Sc2ZrGaC (P4/mmm) by WC -> D(E) averaged from about 0.4 eV below to about 0.4 eV above EF 0.405 states/eV per atom
Ca3Fe2CuO6 (C2/m) by PET-OMat-S (machine-learned potential) -> transverse acoustic velocity vT in polycrystalline form 3.408 km/s, Debye temperature ΘD from the average sound velocity 487.3 K
Pd3In (Pm-3m), -0.75% biaxial strain parallel to (111) by r²SCAN (remark: without LO-TO splitting) -> highest optical phonon frequency at Γ 202 cm^-1
Rb2In2SiGe3O12 (P1) by HLE16 -> average high-frequency dielectric constant 2.893, isotropically averaged refractive index n(λ → ∞) 1.701
MgSiS3 (R-3) by rVV10 -> bulk modulus B0 78 GPa
Ba2HgSOBr2 (Cm) by SevenNet-0 (machine-learned potential) -> formation enthalpy -1.81 eV atom⁻¹
Ba3HgN2O (P4/mmm) by HSE -> stiffness matrix element C33 165.3 GPa, stiffness matrix element C44 25.08 GPa, Poisson's ratio (Hill) 0.281, isotropic aggregate VP 3.902 km/s, transverse acoustic velocity vT in polycrystalline form 2.154 km/s, Debye temperature ΘD from the average sound velocity 251.1 K
AlNbO4 (aluminium niobate) (Cmmm) by GGA-PBEsol -> volume 10.3 Å³ per atom